sodium gallium niobium oxide (Na8GaNbO8) (C2/m, #12) was studied in PBE, where its mean distance from the Na site to its 4 nearest neighbours equals 2.331 Å.